Simulation summary

formula & case & method & remark & result \\
\hline
an extra Cl atom in amorphous W2C & in one cell, at the most stable site, with nearby atoms W 2.36, W 2.37, W 2.45, W 2.50 Å away & r²SCAN & a most stable site has a host atom moved to another place, and a lower one may have been missed; a learned potential made the glass & lowest of the three Cl vibrational frequencies with host atoms fixed 227 cm⁻¹; Cl vibrational frequency (host atoms fixed, middle of three modes) 292 cm⁻¹; vibrational frequency ν_max of Cl (highest of 3 modes, fixed host) 422 cm⁻¹ \\
V_O–H complex near the a-Al2O3/a-SiO2 interface & depth in a-SiO2 = 0.5 Å, relative to interface 1 & HSE & one site in one model; the defect moves or rebonds away from this site; this method missed its lab check & isotropic hyperfine coupling constant A_iso of the 29Si nucleus with the most spin density, charge state 0 -834.1 MHz \\
baddeleyite-type HfO$_2$ & substitutional Tc impurity at the Hf site, charge +2, spin 1/2, about C1 symmetry, nucleus: O with 1 Tc at 1.82 Å and 2 Hf at 2.24 to 2.25 Å, 1.82 Å from the atom with the most spin & DD-PBE0 on HSE06 geometries & - & ¹⁷O A_iso 1.75 MHz; anisotropic part b of the ¹⁷O hyperfine interaction (A∥ = a_iso + 2b) -11.9 MHz; ¹⁷O quadrupole coupling constant 5.10 MHz; site spin magnetisation (Voronoi-cell integration) 0.025 electrons \\
Pt(111) with adsorbed BH & - & rev-vdW-DF2 & - & shortest adsorbate-to-substrate B–Pt bond distance 2.08 Å; internal B-H bond length of the adsorbate 1.20 Å \\